trigonal SrCa<sub>2</sub>O<sub>3</sub> in P-3m1
functional: r2SCAN
root-mean-square displacement of strontium along the c axis at 298 K: 0.074 Å
rms displacement of Sr perpendicular to c at 298 K: 0.070 Å
root-mean-square displacement of calcium along the c axis at 298 K: 0.072 Å
rms displacement of Ca perpendicular to c at 298 K: 0.074 Å
root-mean-square displacement of oxygen along the c axis at 298 K: 0.080 Å
rms displacement of O perpendicular to c at 298 K: 0.080 Å

tetragonal CaSn<sub>2</sub>S<sub>3</sub> in I4/mmm
functional: HSE06 + SOC
intrinsic carrier conc. (T = 300 K): 1.5e+15 cm⁻³
intrinsic carrier conc. (T = 600 K): 4e+17 cm⁻³
intrinsic carrier conc. (T = 900 K): 3.3e+18 cm⁻³

tetragonal LiReO<sub>2</sub>F<sub>4</sub> in P-42<sub>1</sub>m, electrons as charge carriers
functional: r2SCAN + SOC
remark: The electrons are so heavy that they may hop rather than move in bands, which the calculation assumes
thermopower at 900 K for a doping level of 1e+18 cm⁻³: -875 μV/K
thermopower at 900 K for a doping level of 1e+19 cm⁻³: -676 μV/K
thermopower at 900 K for a doping level of 1e+20 cm⁻³: -478 μV/K
thermopower at 900 K for a doping level of 1e+21 cm⁻³: -277 μV/K

tetragonal CuBe<sub>2</sub>GaTe<sub>4</sub> in I-42m
functional: r2SCAN
Fröhlich coupling constant α<sub>h</sub>: 0.22
Fröhlich coupling constant α<sub>e</sub>: 0.20